DFT results

| Compound | Symmetry | Case | Method | Remark | Result |
|---|---|---|---|---|---|
| gas-phase reaction Si(iBu)Cl3 → SiHCl3 + Me2C=CH2 | - | - | PBE0-D3(BJ) | - | magnitude of the transition state's imaginary frequency 373 cm-1; C-H distance in the transition state (breaking bond) 1.969 Å; Si-C distance in the transition state (breaking bond) 2.029 Å; Si-H distance in the transition state (forming bond) 1.540 Å |
| rhombohedral Sb$_{2}$Te$_{3}$ | R$\bar{3}$m, #166 | N$_{Te}$ defect, Wyckoff 6c, CN = 3 (Sb), d$_{avg}$ = 3.00 Å | r2SCAN+rVV10 | - | Bader charge of the N atom (defect charge -1) -1.45 e |
| InGaZnO$_{4}$ (amorphous, low density, 5.24 g/cm³) | - | In atom (neighbours O at 2.08, 2.09, 2.21 and 2.31 Å; H at 1.80 Å; nearest metal Zn at 3.15 Å; 1.8 Å from the defect) at an O vacancy holding one H (charge +1; as H on metal; the missing O was bonded to 2 In and 2 Zn; nearest metals In at 2.2 Å, Zn at 2.3 Å, Zn at 3.2 Å, In at 3.3 Å and Ga at 3.5 Å) | HSE06 on r2SCAN geometries | such values missed their lab check, which had only other elements; a learned potential made the glass; includes a lasting rearrangement of the glass | quadrupole coupling C_Q of ¹¹⁵In -333 MHz; field-gradient asymmetry η 0.41 |
| gas-phase reaction AsMe3 + HF → AsMe2F + CH4 | - | - | ωB97M(2)//PBE0-D3(BJ) | - | reaction enthalpy at 298 K -55.5 kJ/mol |
| wurtzite ZnO co-doped with Na (4.17% of cation sites) and Al (4.17% of cation sites) | - | fully relaxed Zn$_{44}$Na$_{2}$Al$_{2}$O$_{48}$ supercell, one special quasi-random structure | PBEsol | not checked against measurements | lattice constant a 3.234 Å; lattice constant c 5.216 Å |
| Si2ON2 | Cmc21 | interstitial Fe, with the pure elements as reservoirs | r2SCAN with HSE06 band edges | a lower state may be missing; not checked against measurements | formation energy with Fermi level in mid gap 3.45 eV; most stable charge with Fermi level in mid gap 1 e |
| O$_{2}$* dissociation to 2 O* on Ru(10$\bar{1}$5) pre-covered with 8.9 O atoms/nm² | - | lateral cell area: 1.35 nm² | harmonic transition-state theory on r2SCAN+rVV10//rev-vdW-DF2 | the same calculation in rev-vdW-DF2 missed its lab check on clean surfaces' barriers; the layer rearranges into a higher form than its reference, and a lower one may exist; the search may have missed a lower arrangement of the layer | log10 of the forward rate constant in s⁻¹ (200 °C) 8.1; log10 of the forward rate constant in s⁻¹ (300 °C) 8.9; log10 of the forward rate constant in s⁻¹ (400 °C) 9.6; log10 of the backward rate constant in s⁻¹ (300 °C, per site at unit coverages) -9.2 |
| reaction Rh(EtCp)(CO)2* → Rh(EtCp)(CO)* + CO* on Rh(111) | - | - | r2SCAN+rVV10//rev-vdW-DF2 | the same calculation in rev-vdW-DF2 missed its lab check; it probably has a faster way to split; the slab's lower magnetic state isn't used | activation barrier from the adsorbed reactant 0.02 eV; energy of the transition state relative to the gas-phase reactant -3.87 eV |
| aqueous oxidation of the Si-H bond of SiH-H on an edge of a ten-atom cage cut from silicon and capped with H, as on a (100) face (a cluster model of silicon) by peracetic acid | - | explicit solvation by 3 further H2O, 1 mol/L etchant, a pathway other than the lowest identified, oxidation proceeding in one step | ωB97M-V/SMD//B3LYP-D4 | this method missed its lab check; probably too high, as this functional overestimates saddles with a long O-O bond | Gibbs energy barrier at 25 °C (largest rise from the reactants or any minimum reached first) 145.5 kJ/mol |
| gas-phase reaction InMe2(NEtMe) → InMe(NEtMe) + Me | - | - | ωB97M-V//PBE0-D3(BJ) | not checked against measurements | bond dissociation enthalpy at 298 K 270.6 kJ/mol; Gibbs energy of reaction at 298 K and 1 bar 228 kJ/mol; Gibbs energy of reaction at 500 K and 1 bar 196 kJ/mol; Gibbs energy of reaction at 700 K and 1 bar 165 kJ/mol |
| the gas-phase dissociative ionization e⁻ + Si2H5 → SiH3SiH + H⁺ + 2 e⁻ | - | - | PBE0-D3(BJ)//ωB97X-D3(BJ) | not checked against measurements | thermochemical threshold energy at 0 K 16.74 eV |
| the first transition state in the aqueous cleavage of the Si-N bond of Si(OH)3-NHSiF3 (a cluster model of silicon nitride) by HF2⁻ | - | 3 further explicit waters, etchant at 1 mol/L, associative path; at this point: Si-F forms and H transfer | ωB97M-V/SMD//B3LYP-D4 | - | Si-N Wiberg bond order (bond to the leaving group) 0.68; intrinsic atomic orbital charge on the central Si 1.92 e; intrinsic atomic orbital charge on the leaving N -1.24 e; Si-F Wiberg bond order (forming bond) 0.08 |